AlHI$_{2}$* → AlI$_{2}$* + H* on the Al-terminated θ-CuAl$_{2}$(001) surface; rev-vdW-DF2 (remark: this method missed its lab check); activation barrier from the adsorbed reactant 0.50 eV; energy of the transition state relative to the gas-phase reactant -1.53 eV
the reaction Al(CH3)F* → Al(CH3)* + F* on Mo(111); rev-vdW-DF2 (remark: this method missed its lab check); activation barrier from the adsorbed reactant 0.58 eV
reaction Ru(EtCp)2* → Ru(EtCp)* + (EtCp)* on Ru(0001) precovered with 0.6 (EtCp) per nm², 1.59 nm² cell; optB88-vdW//rev-vdW-DF2 (remark: the same calculation in rev-vdW-DF2 missed its lab check on clean surfaces' barriers; DFT didn't follow the whole path); activation barrier from the adsorbed reactant 1.41 eV
the reaction cyclo[CH2CH2CH2CH2CH]* → cyclo[CH2CH2CH2CHCH]* + H* on Si-terminated NiSi2(111); r2SCAN+rVV10//rev-vdW-DF2 (remark: the same calculation in rev-vdW-DF2 missed its lab check); activation barrier from the adsorbed reactant 1.64 eV
the reaction Co(Cp)* → Co* + (Cp)* on Co(0001); r2SCAN+rVV10//rev-vdW-DF2 (remark: the same calculation in rev-vdW-DF2 missed its lab check; the saddle has no imaginary mode on a rigid slab); activation barrier from the adsorbed reactant 0.55 eV
bond cleavage in adsorbed (CH$_{3}$)$_{3}$CNH yielding (CH$_{3}$)$_{3}$CN* + H* on the Mo/Si termination of tetragonal MoSi$_{2}$(110); RPBE//rev-vdW-DF2; activation barrier from the adsorbed reactant 0.83 eV
surface reaction Ir(CH$_{2}$CHCH$_{2}$)(CO)$_{3}$_ads → Ir(CH$_{2}$CHCH$_{2}$)(CO)$_{2}$_ads + CO_ads at the Al/Ir-terminated (110) surface of IrAl; RPBE//rev-vdW-DF2; activation barrier from the adsorbed reactant 0.48 eV; energy of the transition state relative to the gas-phase reactant -1.21 eV
CH$_{3}$N* → CH$_{2}$N* + H* on Al/Rh-terminated RhAl(110); rev-vdW-DF2 (remark: this method missed its lab check); activation barrier from the adsorbed reactant 0.83 eV
the reaction BH2N(CH3)2* → N(CH3)2* + BH2* on W(110); RPBE//rev-vdW-DF2 (remark: the barrier may be too low, as DFT didn't follow the whole path); activation barrier from the adsorbed reactant 1.09 eV; energy of the transition state relative to the gas-phase reactant -0.50 eV
O–Si bond cleavage in adsorbed SiO on Ir(211), leaving O* and Si*; rev-vdW-DF2 (remark: this method missed its lab check; the saddle has no imaginary mode on a rigid slab); activation barrier from the adsorbed reactant 1.29 eV; energy of the transition state relative to the gas-phase reactant -2.69 eV
PF$_{3}$* → PF$_{2}$* + F* on Co/Si-terminated CoSi(100); RPBE//rev-vdW-DF2; activation barrier from the adsorbed reactant 0.91 eV; energy of the transition state relative to the gas-phase reactant -0.39 eV
decomposition of SiH$_{2}$N(CH$_{3}$)$_{2}$* to SiHN(CH$_{3}$)$_{2}$* and H* on the Sc/Si-terminated (010) surface of ScSi indexed with c < a < b; rev-vdW-DF2 (remark: this method missed its lab check; the program warned about an electronic state); activation barrier from the adsorbed reactant 0.26 eV
CH$_{3}$CHNCH$_{3}$* → CH$_{3}$CNCH$_{3}$* + H* on Ni/Si-terminated NiSi(111); rev-vdW-DF2 (remark: this method missed its lab check); activation barrier from the adsorbed reactant 0.67 eV; energy of the transition state relative to the gas-phase reactant -1.56 eV
reaction AlH3(N(CH3)3)* → AlH3* + N(CH3)3* on Al/Ni-terminated NiAl(110) precovered with 6.4 Cl per nm², 0.94 nm² cell; rev-vdW-DF2 (remark: this method missed its lab check on clean surfaces' barriers; the layer rearranges into a higher form than its reference, and a lower one may exist; the search may have missed a lower arrangement of the layer; only an estimate, as no saddle converged); activation barrier from the adsorbed reactant 1.51 eV
cleavage of adsorbed CH$_{2}$CC into adsorbed CHCC and one H adatom on the Si-terminated (021) face of TiSi$_{2}$ in the C49 structure (lattice constants ordered a < c < b); rev-vdW-DF2 (remark: this method missed its lab check); activation barrier from the adsorbed reactant 0.92 eV
*SiCl$_{3}$F → *SiCl$_{2}$F + *Cl on Mo$_{5}$Si$_{3}$(110) (Si-terminated); RPBE//rev-vdW-DF2 (remark: the reactant is unbound in this method, so this means little); activation barrier from the adsorbed reactant 0.83 eV